DFT results

* amorphous SiO₂ film surface with an areal OH density of 4.1/nm², reaction O-H* + Si(nBu)(OH)3 → O-Si(nBu)(OH)2* + H2O (Si(nBu)(OH)3 = butyltrihydroxysilane), A = 1.45 nm² per cell: r2SCAN+rVV10 (remark: this method missed its lab check on barriers; one patch of a glass that a learned potential made; the slab has a lower form) activation barrier (from the adsorbed state) 1.21 eV, transition-state energy (relative to the separated reactants) -0.17 eV